DFT results

At the r²SCAN level, Cd₃S₃SnTe [R3m] shows a lowest zone-center optical phonon frequency (negative if imaginary) of 47.06 cm⁻¹.
At the r²SCAN level, GaNiPdTi [F-43m] (in the TiPdNiAl lattice) shows a lowest zone-center optical phonon frequency (negative if imaginary) of 72.91 cm⁻¹.
At the PBEsol level, Ta3In [Pm-3n] shows a lowest zone-center optical phonon frequency (negative if imaginary) of 58.24 cm⁻¹.
According to PBEsol, Ga₂NiZr₆ [P-62m] (P = 4 GPa) has a lowest zone-center optical phonon frequency (negative if imaginary) of 108.4 cm⁻¹.
At the PBEsol level, YFe2Zn [R3m] shows a lowest zone-center optical phonon frequency (negative if imaginary) of 122.4 cm⁻¹.
According to PET-OMat-S (machine-learned potential), AgIn2Sn [P4mm] has a lowest zone-center optical phonon frequency (negative if imaginary) of 22.79 cm⁻¹.
At the HSE06 level, NPtV₃ [Pm-3m] shows a lowest zone-center optical phonon frequency (negative if imaginary) of 149.0 cm⁻¹.
According to r²SCAN, barium antimonate [P4/mmm] (biaxially strained by -1% in the (001) plane) has a lowest zone-center optical phonon frequency (negative if imaginary) of 123.9 cm⁻¹.
According to MACE-MPA-0 (machine-learned potential), Al₂GeRu₂ [P-3m1] has a lowest zone-center optical phonon frequency (negative if imaginary) of 101.3 cm⁻¹.
At the Stillinger-Weber (force field) level, CdHgTe₆Zn₄ [P3m1] shows a lowest zone-center optical phonon frequency (negative if imaginary) of 23.56 cm⁻¹.
At the MACE-MPA-0 (machine-learned potential) level, ordered LaSb₀.₂P₀.₈ [Immm] shows a lowest zone-center optical phonon frequency (negative if imaginary) of 60.39 cm⁻¹.
According to PET-OMat-S (machine-learned potential), ErPPt [F-43m] has a lowest zone-center optical phonon frequency (negative if imaginary) of 121.6 cm⁻¹.
According to MACE-MPA-0 (machine-learned potential), CdPb₂SnTe₄ [R-3m] has a lowest zone-center optical phonon frequency (negative if imaginary) of 29.76 cm⁻¹.
At the SevenNet-l3i5 (machine-learned potential) level, Tl2PbGeBr6 [R3] shows a lowest zone-center optical phonon frequency (negative if imaginary) of 21.64 cm⁻¹.
At the r²SCAN level, GeNa₂S₃TeZn [Cm] shows a lowest zone-center optical phonon frequency (negative if imaginary) of 63.76 cm⁻¹.
According to PBEsol, orthorhombic lanthanum yttrium oxide has a lowest zone-center optical phonon frequency (negative if imaginary) of 61.69 cm⁻¹, an ε_∞ (isotropic average) of 4.654 and a long-wavelength index of refraction (isotropic average) of 2.157.
According to MACE-MPA-0 (machine-learned potential), Nb2CrMn [Fm-3m] has a lowest zone-center optical phonon frequency (negative if imaginary) of 215.7 cm⁻¹.
According to PBEsol, Al₂CuNiPt₂Ti₂ [P-4m2] (-3% uniaxial deformation along [001]) has a lowest zone-center optical phonon frequency (negative if imaginary) of -42.17 cm⁻¹.
According to MACE-MPA-0 (machine-learned potential), Nb₂Pt₃Ta [P4/mmm] has a lowest zone-center optical phonon frequency (negative if imaginary) of 65.94 cm⁻¹.
At the r²SCAN level, B₂CrMn [Amm2] shows a lowest zone-center optical phonon frequency (negative if imaginary) of 248.0 cm⁻¹.
According to PET-MAD-S 1.6 (machine-learned potential), ordered In₀.₅Ga₀.₅BN₂ [R3m] has a lowest zone-center optical phonon frequency (negative if imaginary) of 72.86 cm⁻¹.
According to HSE06, PtTe2 [P-3m1] (+0.5% uniaxial strain along [11-20]) has a lowest zone-center optical phonon frequency (negative if imaginary) of 114.7 cm⁻¹.
According to PBEsol, F₆InNaRb₂ [I4/m] (biaxially strained by +2.4% in the (110) plane) (remark: doubtful: the cell may not be fully relaxed) has a lowest zone-center optical phonon frequency (negative if imaginary) of 15.38 cm⁻¹.
At the PET-OMat-S (machine-learned potential) level, MgHgZnTe3 [Pmm2] shows a lowest zone-center optical phonon frequency (negative if imaginary) of 22.15 cm⁻¹, a directionally averaged lattice thermal conductivity κ_L at 300 K of 1.599 W/m-K and an average lattice thermal conductivity of the isotopically pure crystal at 300 K of 1.622 W/m-K.